When amorphous Zn-Sn-O (cation ratio Zn:Sn = 74:26) is calculated with r2SCAN meta-GGA (remark: a learned potential made the glass), the static relative permittivity is 13.9.

When amorphous Si-B-O-N (cation ratio Si:B = 88:12, N/(N+O) = 0.55) is calculated with r2SCAN meta-GGA (remark: a learned potential made the glass), the static relative permittivity is 6.37.

We ran r2SCAN meta-GGA on amorphous Ge–Se–S (8 at.% Ge, 9 at.% Se and 83 at.% S) (remark: a learned potential made the glass) and found that its static relative permittivity is 5.13.

When amorphous Al-La-O-N (cation ratio Al:La = 73:27, N/(N+O) = 0.47) is calculated with r2SCAN meta-GGA (remark: a learned potential made the glass), the static relative permittivity is 14.9.

When amorphous SiCaYOx (Si:Ca:Y = 56:32:12) is calculated with r2SCAN meta-GGA (remark: a learned potential made the glass), the static relative permittivity is 8.95.

We ran r2SCAN meta-GGA on amorphous Hf54Ta25Y14Si7 oxide (remark: a learned potential made the glass) and found that its static relative permittivity is 17.5.

When amorphous HfYTaOx (Hf:Y:Ta = 56:34:10) is calculated with r2SCAN meta-GGA (remark: a learned potential made the glass), the static relative permittivity is 21.6.

When amorphous Ge47Ga19Se34 is calculated with r2SCAN meta-GGA (remark: a learned potential made the glass), the static relative permittivity is 16.6.

We ran r2SCAN meta-GGA on amorphous TaTiSiOx (Ta:Ti:Si = 51:40:9) (remark: a learned potential made the glass) and found that its static relative permittivity is 17.3.

We ran r2SCAN meta-GGA on amorphous zirconium titanium oxide (Zr₀.₅₆Ti₀.₄₄O₂) (remark: a learned potential made the glass) and found that its static relative permittivity is 25.7.

When amorphous zinc silicon oxide (Si/(Zn+Si) = 0.23) is calculated with r2SCAN meta-GGA (remark: a learned potential made the glass), the static relative permittivity is 9.96.

We ran r2SCAN meta-GGA on amorphous Ge–Sb–Se–S (21 at.% Ge, 25 at.% Sb, 16 at.% Se and 38 at.% S) (remark: a learned potential made the glass) and found that its static relative permittivity is 15.2.

We ran r2SCAN meta-GGA on amorphous Si63Al37 oxynitride with 50% N (remark: a learned potential made the glass) and found that its static relative permittivity is 7.79.

We ran r2SCAN meta-GGA on amorphous hafnium titanium oxide (Hf₀.₅₆Ti₀.₄₄O₂) (remark: a learned potential made the glass) and found that its static relative permittivity is 23.7.

When amorphous SiAlYOx (Si:Al:Y = 50:25:25) is calculated with r2SCAN meta-GGA (remark: a learned potential made the glass), the static relative permittivity is 8.17.

When amorphous ZrYOx (Zr:Y = 64:36) is calculated with r2SCAN meta-GGA (remark: a learned potential made the glass), the static relative permittivity is 24.4.